Calculated properties

According to DFT-r2SCAN, the AlP(001)/Cd interface has an interface energy of 0.884 J/m².